{"compound": "the N-terminated rock-salt TaN(111) / Al-terminated θ-CuAl2(110) junction", "system": "listed from the bottom up, matched at 7:3 surface cells, strained by up to 1.6%, each crystal's close-packed rows turned from the last one's by 17°", "method": "DFT-r2SCAN", "remark": "this method missed its lab check; an idealized interface", "interfacial work of adhesion between the TaN underlayer and the CuAl2 overlayer [J m-2]": 0.85}
{"compound": "a-Si3N4 with 4.3 NH2/nm² and 4.3 NH/nm²", "system": "reaction [C4H8O]* + Ru(chd)(CO)3 → [C4H8O]Ru(chd)(CO)2* + CO (Ru(chd)(CO)3 = tricarbonyl(1,3-cyclohexadiene)ruthenium) at a full inhibitor layer of butanal (bound by butanal → C4H8O*; 0.9 per nm²), 1.16 nm² cell", "method": "rev-vdW-DF2//r²SCAN+rVV10", "remark": "not checked against measurements; a structure isn't fully relaxed; from a constrained structure, not a true saddle; its edge-sharing tetrahedra may be unusually reactive; one patch of a glass that a learned potential made; the slab has a lower form", "transition-state level, with the zero of energy at the separated reactants [eV]": 3.28, "reaction barrier from the adsorbed state [eV]": 3.98}
{"compound": "amorphous HfO2 film surface with an areal OH density of 6.7/nm²", "system": "reaction Hf(NEtMe)4 → HfC12H32N4(H)* (in which the surface's O-H bond parts, with what it took from the surface in brackets; Hf(NEtMe)4 = tetrakis(ethylmethylamido)hafnium) at a full inhibitor layer of aniline (bound by aniline + OH* → C6H6N* + H2O; 4.2 per nm²), 1.19 nm² cell, gas at 10 Pa", "method": "transition-state theory on rev-vdW-DF2//r²SCAN+rVV10", "remark": "not checked against measurements; a surface atom is drawn up, over an unknown barrier; an unconfirmed saddle; crowded by its periodic images; one patch of a glass that a learned potential made; with estimated vibrations", "log10 of the rate constant from the adsorbed state in s⁻¹ at 250 °C": -9.5}
{"compound": "TaN(10-11) surface reaction N2H4* → NH2NH* + H* (ε phase, N-terminated slab)", "method": "rev-vdW-DF2", "N-H bond length in the transition state (breaking bond) [Å]": 1.31, "absolute value of the transition-state imaginary frequency, frozen slab [1/cm]": 1218, "net adsorbate charge at the transition state from Bader analysis [e]": -0.34, "change in forward activation energy on including zero-point energy [eV]": -0.18}
{"compound": "baddeleyite (zirconium dioxide)", "system": "Al_Zr, charge -1, no free-carrier scattering, 1e20 defects/cm³, averaged over directions", "method": "r²SCAN + T-matrix and Boltzmann transport", "remark": "this method missed its lab check on dopants that give free carriers; the defect's scattering is probably a little low; the host's anharmonic force constants fit less well than usual", "drop in κ_lat at room temperature [%]": 12, "increase in thermal resistivity at room temperature [m K/kW]": 13}
{"compound": "gaseous Ir(CO)2(NO)⁻", "system": "doublet, anion of: dicarbonyl(nitrosyl)iridium", "method": "ωB97X-D3(BJ)", "center-to-ligand Ir-C separation [Å]": 1.866, "d(Ir–N) [Å]": 1.818, "angle between two Ir–C bonds [degrees]": 94, "bond angle ∠(C–Ir–N) [degrees]": 133}
{"compound": "6.25 cat.% La-doped tetragonal ZrO2 (P42/nmc) with 1.56% compensating plus 1.56% uncompensated vacancies on the O sites", "system": "stress-free, one quasi-random Zr30La2O62 cell", "method": "DFT-PBEsol", "remark": "the same calculation in r2SCAN+rVV10 missed its lab check", "energy relative to the polar o-phase (Pca2_1) [meV per formula unit]": -8.0}
{"compound": "one Fe atom on defect-free freestanding single-layer 1H-WSe2", "method": "rev-vdW-DF2 on r²SCAN+rVV10 geometries", "remark": "the same calculation in r2SCAN+rVV10 missed its lab check; the saddle is unconfirmed", "energy of the transition state for crossing the sheet, with the free atom as zero [eV]": -0.60}